Crystal	Space group	Functional	Energy of formation [eV/atom]
trigonal MnCo2	P-3m1, no. 164	DFT (r2SCAN)	-0.1
cubic LaCu	Pm-3m, no. 221	DFT (r2SCAN)	-0.1
HgIrTe2Cl	Pc	r2SCAN+rVV10	-0.5
filled skutterudite EuRu4P12	-	DFT (r2SCAN)	-0.7